Computed values

crystal; symmetry; case; functional; average transverse strain [%]
Bi₄Ge₃O₁₂ (bismuth germanate); #139; uniaxial strain ∥ [110]: +1.5%; r2SCAN+D3(BJ); -0.528
Mo₂Co; #140; uniaxial strain ∥ [110]: -1.5%; r²SCAN; 0.517
27H-silicon carbide; -; uniaxial strain ∥ [112̄0]: +0.5%; HSE06; -0.073
TaS₂ (tantalum disulfide); #166; uniaxial strain ∥ [0001]: +2%; r2SCAN+D3(BJ); -0.073